Calculated properties

According to r2SCAN meta-GGA, an O atom (bonded to 1 In, 1 Ga and 1 Zn; 1.74 Å from the defect) at interstitial H (charge +1; as a hydroxyl; nearest metals Ga at 2.3 Å, Ga at 2.7 Å, Zn at 2.7 Å, In at 2.8 Å and Zn at 3.0 Å) in amorphous InGaZnO4 quenched at 270 K/ps (remark: not checked against measurements; a learned potential made the glass; without the cell's charged background, about 0.2 eV higher per unit of positive charge; with the core hole its sign may differ) has an initial-state contribution to the O 1s binding energy shift from the average over O atoms in the defect-free film of 0.56 eV and an initial-state chemical shift of the O 1s XPS binding energy from the same atom's defect-free value of 0.52 eV.

At the r2SCAN meta-GGA level, an O atom (bonded to 2 Ga and 1 Zn; 2.89 Å from the defect) at an O vacancy holding one H (charge +1; as H on metal; the missing O was bonded to 1 In, 1 Ga and 2 Zn; nearest metals Ga at 1.8 Å, Zn at 1.9 Å, In at 2.4 Å, Zn at 2.6 Å and Ga at 3.6 Å) in amorphous In-Ga-Zn-O (In:Ga:Zn = 1:3:2) (remark: not checked against measurements; a learned potential made the glass; without the cell's charged background, about 0.2 eV higher per unit of positive charge; with the core hole its sign may differ) shows an initial-state contribution to the O 1s binding energy shift from the average over O atoms in the defect-free film of 0.01 eV and an initial-state chemical shift of the O 1s XPS binding energy from the same atom's defect-free value of -0.33 eV.

At the r2SCAN meta-GGA level, an O atom (bonded to 1 In and 2 Ga; 3.13 Å from the defect) at interstitial H (charge +1; as a hydroxyl; nearest metals Ga at 2.3 Å, Ga at 2.4 Å, Ga at 2.5 Å, In at 3.1 Å and In at 3.2 Å) in indium gallium oxide (amorphous, 1 In per 5 Ga) (remark: not checked against measurements; a learned potential made the glass; without the cell's charged background, about 0.2 eV higher per unit of positive charge; with the core hole its sign may differ) shows an initial-state contribution to the O 1s binding energy shift from the average over O atoms in the defect-free film of 0.45 eV and an initial-state chemical shift of the O 1s XPS binding energy from the same atom's defect-free value of 0.07 eV.

At the r2SCAN meta-GGA level, an O atom (bonded to 2 In and 2 Zn; 2.70 Å from the defect) at interstitial H (charge -1; as H on metal; nearest metals Zn at 1.7 Å, In at 1.8 Å, Zn at 2.6 Å, Ga at 3.2 Å and Zn at 3.2 Å) in amorphous In-Ga-Zn oxide (In:Ga:Zn = 1:1:4) (remark: not checked against measurements; a learned potential made the glass; usually not the lowest form at this charge; without the cell's charged background, about 0.2 eV higher per unit of positive charge; with the core hole its sign may differ) shows an initial-state contribution to the O 1s binding energy shift from the average over O atoms in the defect-free film of -0.22 eV and an initial-state chemical shift of the O 1s XPS binding energy from the same atom's defect-free value of 0.00 eV.

According to r2SCAN meta-GGA, an O atom (of a hydroxyl; neighbours Ga at 1.92 Å (which has 5 O), Zn at 2.00 Å (4 O); H at 0.995 Å; 1.0 Å from the defect) at interstitial H (charge +1; as a hydroxyl; nearest metals Ga at 2.3 Å, Zn at 2.5 Å, Zn at 2.9 Å, In at 3.0 Å and In at 3.1 Å) in amorphous In-Ga-Zn oxide (In:Ga:Zn = 2:2:1) (remark: not checked against measurements; a learned potential made the glass; without the cell's charged background, about 0.2 eV higher per unit of positive charge; with the core hole its sign may differ) has an initial-state contribution to the O 1s binding energy shift from the average over O atoms in the defect-free film of 0.81 eV and an initial-state chemical shift of the O 1s XPS binding energy from the same atom's defect-free value of 1.12 eV.

According to r2SCAN meta-GGA, an O atom (bonded to 2 In and 1 Ga; to 3 In and 1 Ga without the defect; 2.66 Å from the defect) at an O vacancy holding one H (charge -1; as H on metal; the missing O was bonded to 2 In, 1 Ga and 1 Zn; nearest metals Zn at 1.8 Å, In at 1.8 Å, Zn at 2.5 Å, In at 2.7 Å and In at 3.5 Å) in amorphous In-Ga-Zn-O (In:Ga:Zn = 4:1:1) (remark: not checked against measurements; a learned potential made the glass; it may ionize in a larger cell; metals trap two of the electrons, and in HSE06 such forms are almost never as stable as charge +1; without the cell's charged background, about 0.2 eV higher per unit of positive charge; with the core hole its sign may differ) has an initial-state contribution to the O 1s binding energy shift from the average over O atoms in the defect-free film of -0.42 eV and an initial-state chemical shift of the O 1s XPS binding energy from the same atom's defect-free value of 0.04 eV.

At the r2SCAN meta-GGA level, an O atom (bonded to 1 In and 2 Ga; 3.90 Å from the defect) at an O vacancy (charge 0; the missing O was bonded to 2 In and 1 Zn; nearest metals In at 1.7 Å, Zn at 1.8 Å, In at 1.9 Å, In at 3.3 Å and Zn at 3.3 Å) in amorphous In-Ga-Zn-O (In:Ga:Zn = 3:1:1) (remark: not checked against measurements; a learned potential made the glass; it may ionize in a larger cell; includes a lasting rearrangement of the glass; with the core hole its sign may differ) shows an initial-state contribution to the O 1s binding energy shift from the average over O atoms in the defect-free film of -0.59 eV and an initial-state chemical shift of the O 1s XPS binding energy from the same atom's defect-free value of -0.33 eV.

According to r2SCAN meta-GGA, an O atom (bonded to 2 Ga; 2.78 Å from the defect) at an O vacancy holding one H (charge +1; as H on metal; the missing O was bonded to 3 Ga; nearest metals Ga at 1.9 Å, Ga at 2.4 Å, Ga at 2.6 Å, Ga at 3.0 Å and Zn at 3.3 Å) in amorphous Ga-Zn oxide (Ga:Zn = 2:1) (remark: not checked against measurements; a learned potential made the glass; includes a lasting rearrangement of the glass; without the cell's charged background, about 0.2 eV higher per unit of positive charge; with the core hole its sign may differ) has an initial-state contribution to the O 1s binding energy shift from the average over O atoms in the defect-free film of -0.65 eV and an initial-state chemical shift of the O 1s XPS binding energy from the same atom's defect-free value of -0.40 eV.

At the r2SCAN meta-GGA level, an O atom (bonded to 3 Ga; 3.37 Å from the defect) at an O vacancy holding one H (charge +1; as H on metal; the missing O was bonded to 3 Ga; nearest metals Ga at 1.8 Å, Ga at 2.0 Å, Ga at 2.3 Å, Ga at 3.1 Å and Ga at 3.2 Å) in amorphous Ga2O3 (remark: not checked against measurements; a learned potential made the glass; without the cell's charged background, about 0.2 eV higher per unit of positive charge; with the core hole its sign may differ) shows an initial-state contribution to the O 1s binding energy shift from the average over O atoms in the defect-free film of 0.37 eV and an initial-state chemical shift of the O 1s XPS binding energy from the same atom's defect-free value of -0.01 eV.

According to r2SCAN meta-GGA, an O atom (bonded to 1 In and 3 Zn; 3.78 Å from the defect) at an O vacancy (charge 0; the missing O was bonded to 3 In and 1 Zn; nearest metals In at 2.0 Å, In at 2.0 Å, In at 2.7 Å, Zn at 2.7 Å and Zn at 2.9 Å) in amorphous In-Zn oxide (In:Zn = 1:3) (remark: not checked against measurements; a learned potential made the glass; it may ionize in a larger cell; with the core hole its sign may differ) has an initial-state contribution to the O 1s binding energy shift from the average over O atoms in the defect-free film of 0.11 eV and an initial-state chemical shift of the O 1s XPS binding energy from the same atom's defect-free value of -0.07 eV.

According to r2SCAN meta-GGA, an O atom (bonded to 1 Ga and 3 Zn; 3.01 Å from the defect) at an O vacancy (charge 0; the missing O was bonded to 1 Ga and 2 Zn; nearest metals Ga at 1.5 Å, Zn at 1.6 Å, Zn at 2.0 Å, Ga at 3.1 Å and Zn at 3.6 Å) in gallium zinc oxide (amorphous, 1 Ga per 2 Zn) (remark: not checked against measurements; a learned potential made the glass; with the core hole its sign may differ) has an initial-state contribution to the O 1s binding energy shift from the average over O atoms in the defect-free film of -0.02 eV and an initial-state chemical shift of the O 1s XPS binding energy from the same atom's defect-free value of 0.06 eV.

At the r2SCAN meta-GGA level, an O atom (bonded to 2 In and 1 Zn; 3.35 Å from the defect) at interstitial H (charge -1; as H on metal; nearest metals Zn at 1.7 Å, In at 1.8 Å, In at 3.1 Å, Zn at 3.1 Å and In at 3.3 Å) in amorphous In-Zn oxide (In:Zn = 1:1) (remark: not checked against measurements; a learned potential made the glass; usually not the lowest form at this charge; includes a lasting rearrangement of the glass; without the cell's charged background, about 0.2 eV higher per unit of positive charge; with the core hole its sign may differ) shows an initial-state contribution to the O 1s binding energy shift from the average over O atoms in the defect-free film of -0.38 eV and an initial-state chemical shift of the O 1s XPS binding energy from the same atom's defect-free value of -0.03 eV.

According to r2SCAN meta-GGA, an O atom (bonded to 1 Ga and 2 Zn; 3.58 Å from the defect) at an O vacancy holding one H (charge +1; as H on metal; the missing O was bonded to 2 Ga and 1 Zn; nearest metals Ga at 1.7 Å, Zn at 1.8 Å, Ga at 3.0 Å, Zn at 3.5 Å and Zn at 3.5 Å) in gallium zinc oxide (amorphous, 1 Ga per 5 Zn) (remark: not checked against measurements; a learned potential made the glass; includes a lasting rearrangement of the glass; without the cell's charged background, about 0.2 eV higher per unit of positive charge; with the core hole its sign may differ) has an initial-state contribution to the O 1s binding energy shift from the average over O atoms in the defect-free film of -0.64 eV and an initial-state chemical shift of the O 1s XPS binding energy from the same atom's defect-free value of -0.15 eV.

According to r2SCAN meta-GGA, an O atom (bonded to 4 In; 3.27 Å from the defect) at an O vacancy (charge +2; the missing O was bonded to 3 In; nearest metals In at 2.5 Å, In at 2.7 Å, In at 2.8 Å, In at 2.9 Å and In at 3.6 Å) in amorphous In2O3 (remark: not checked against measurements; a learned potential made the glass; without the cell's charged background, about 0.2 eV higher per unit of positive charge; with the core hole its sign may differ) has an initial-state contribution to the O 1s binding energy shift from the average over O atoms in the defect-free film of 0.30 eV and an initial-state chemical shift of the O 1s XPS binding energy from the same atom's defect-free value of 0.09 eV.

At the r2SCAN meta-GGA level, an O atom (bonded to 2 Ga and 1 Zn; 3.01 Å from the defect) at an O vacancy (charge 0; the missing O was bonded to 3 Ga; nearest metals Ga at 1.4 Å, Ga at 1.5 Å, Ga at 2.1 Å, Ga at 3.2 Å and Ga at 3.3 Å) in gallium zinc oxide (amorphous, 5 Ga per 1 Zn) (remark: not checked against measurements; a learned potential made the glass; with the core hole its sign may differ) shows an initial-state contribution to the O 1s binding energy shift from the average over O atoms in the defect-free film of -0.30 eV and an initial-state chemical shift of the O 1s XPS binding energy from the same atom's defect-free value of -0.13 eV.

According to r2SCAN meta-GGA, an O atom (bonded to 3 In and 1 Zn; 2.81 Å from the defect) at interstitial H (charge -1; as H on metal; nearest metals In at 1.8 Å, In at 2.1 Å, In at 2.9 Å, In at 2.9 Å and In at 3.2 Å) in amorphous In-Ga-Zn-O (In:Ga:Zn = 10:1:1) (remark: not checked against measurements; a learned potential made the glass; usually not the lowest form at this charge; without the cell's charged background, about 0.2 eV higher per unit of positive charge; with the core hole its sign may differ) has an initial-state contribution to the O 1s binding energy shift from the average over O atoms in the defect-free film of -0.20 eV and an initial-state chemical shift of the O 1s XPS binding energy from the same atom's defect-free value of 0.03 eV.

According to r2SCAN meta-GGA, an O atom (bonded to 4 In; to 3 In without the defect; 2.80 Å from the defect) at interstitial H (charge -1; as a hydroxyl; nearest metals Ga at 2.4 Å, In at 2.5 Å, Ga at 2.6 Å, In at 2.6 Å and In at 2.7 Å) in indium gallium oxide (amorphous, 2 In per 1 Ga) (remark: not checked against measurements; a learned potential made the glass; metals trap two of the electrons, and in HSE06 such forms are almost never as stable as charge +1; without the cell's charged background, about 0.2 eV higher per unit of positive charge; with the core hole its sign may differ) has an initial-state contribution to the O 1s binding energy shift from the average over O atoms in the defect-free film of 0.66 eV and an initial-state chemical shift of the O 1s XPS binding energy from the same atom's defect-free value of 0.35 eV.

At the r2SCAN meta-GGA level, an O atom (bonded to 1 In and 3 Zn; 2.91 Å from the defect) at interstitial H (charge -1; as H on metal; nearest metals Zn at 1.6 Å, Zn at 1.7 Å, Zn at 2.4 Å, Zn at 2.6 Å and Zn at 3.1 Å) in indium zinc oxide (amorphous, 1 In per 5 Zn) (remark: not checked against measurements; a learned potential made the glass; usually not the lowest form at this charge; without the cell's charged background, about 0.2 eV higher per unit of positive charge; with the core hole its sign may differ) shows an initial-state contribution to the O 1s binding energy shift from the average over O atoms in the defect-free film of -0.18 eV and an initial-state chemical shift of the O 1s XPS binding energy from the same atom's defect-free value of -0.06 eV.

According to r2SCAN meta-GGA, an O atom (bonded to 2 Ga and 1 Zn; 2.51 Å from the defect) at an O vacancy (charge +2; the missing O was bonded to 1 Ga and 3 Zn; nearest metals Zn at 2.0 Å, Zn at 2.5 Å, Zn at 2.7 Å, Ga at 2.8 Å and Ga at 3.1 Å) in amorphous In-Ga-Zn-O (In:Ga:Zn = 1:3:6) (remark: not checked against measurements; a learned potential made the glass; includes a lasting rearrangement of the glass; without the cell's charged background, about 0.2 eV higher per unit of positive charge; with the core hole its sign may differ) has an initial-state contribution to the O 1s binding energy shift from the average over O atoms in the defect-free film of 0.55 eV and an initial-state chemical shift of the O 1s XPS binding energy from the same atom's defect-free value of 0.58 eV.

At the r2SCAN meta-GGA level, an O atom (bonded to 2 In and 1 Ga; 1.69 Å from the defect) at interstitial H (charge +1; as a hydroxyl; nearest metals Zn at 2.4 Å, Ga at 2.4 Å, In at 2.4 Å, Ga at 2.8 Å and In at 2.8 Å) in amorphous In-Ga-Zn-O (In:Ga:Zn = 1:2:1) (remark: not checked against measurements; a learned potential made the glass; without the cell's charged background, about 0.2 eV higher per unit of positive charge; with the core hole its sign may differ) shows an initial-state contribution to the O 1s binding energy shift from the average over O atoms in the defect-free film of 0.30 eV and an initial-state chemical shift of the O 1s XPS binding energy from the same atom's defect-free value of 0.38 eV.

According to r2SCAN meta-GGA, an O atom (neighbours In at 2.11 Å (which has 5 O), In at 2.15 Å (6 O), In at 2.31 Å (6 O)) in amorphous In-Ga-Zn-O (In:Ga:Zn = 5:1:3) (pristine, quenched model 1) (remark: not checked against measurements; a learned potential made the glass) has an initial-state contribution to the O 1s binding energy shift from the average over O atoms in the defect-free film of -0.41 eV.

According to r2SCAN meta-GGA, an O atom (bonded to 2 Ga and 1 Zn; 2.69 Å from the defect) at interstitial H (charge -1; as a hydroxyl; nearest metals Ga at 2.4 Å, In at 2.6 Å, Zn at 2.9 Å, Ga at 3.1 Å and Ga at 3.3 Å) in amorphous In-Ga-Zn oxide (In:Ga:Zn = 1:1:2) (remark: not checked against measurements; a learned potential made the glass; metals trap two of the electrons, and in HSE06 such forms are almost never as stable as charge +1; includes a lasting rearrangement of the glass; without the cell's charged background, about 0.2 eV higher per unit of positive charge; with the core hole its sign may differ) has an initial-state contribution to the O 1s binding energy shift from the average over O atoms in the defect-free film of 0.12 eV and an initial-state chemical shift of the O 1s XPS binding energy from the same atom's defect-free value of -0.03 eV.

According to r2SCAN meta-GGA, an O atom (bonded to 2 In and 1 Ga; 2.42 Å from the defect) at an O vacancy holding two H (charge +2; as one H on metal and a hydroxyl; the missing O was bonded to 1 In and 3 Zn; nearest metals Zn at 1.7 Å, Zn at 2.2 Å, Zn at 2.2 Å, In at 2.5 Å and Zn at 3.0 Å) in amorphous In-Ga-Zn oxide (In:Ga:Zn = 2:1:3) (remark: not checked against measurements; a learned potential made the glass; without the cell's charged background, about 0.2 eV higher per unit of positive charge; with the core hole its sign may differ) has an initial-state contribution to the O 1s binding energy shift from the average over O atoms in the defect-free film of -0.02 eV and an initial-state chemical shift of the O 1s XPS binding energy from the same atom's defect-free value of -0.25 eV.

According to r2SCAN meta-GGA, an O atom (bonded to 3 In and 1 Zn; 3.71 Å from the defect) at interstitial H (charge -1; as H on metal; nearest metals In at 1.8 Å, In at 2.1 Å, Zn at 2.5 Å, Ga at 2.5 Å and Zn at 3.2 Å) in amorphous In-Ga-Zn-O (In:Ga:Zn = 4:2:3) (remark: not checked against measurements; a learned potential made the glass; usually not the lowest form at this charge; without the cell's charged background, about 0.2 eV higher per unit of positive charge; with the core hole its sign may differ) has an initial-state contribution to the O 1s binding energy shift from the average over O atoms in the defect-free film of -0.26 eV and an initial-state chemical shift of the O 1s XPS binding energy from the same atom's defect-free value of -0.05 eV.